Crystal  Symmetry  System  Functional  Mean outward shift of the defect site's first shell of neighbours [Å]  Largest shift of a host atom [Å]
pyrite-type gold diantimonide  -  neutral vacancy on the Sb sublattice, supercell size: 24 atoms  PBE  -0.101  0.464
Ga2AlAs3  Imm2  neutral Al-on-Ga antisite, 30-atom cell  PBE  -0.013  0.013
MnPtSb  F-43m  neutral Mn vacancy, 24-atom cell  PBE  0.073  0.073
bismuth iron aluminum oxide BiFe2AlO6  #146  neutral Al-on-Fe antisite defect (site 1 of 2), supercell size: 40 atoms  PBE  -0.091  0.176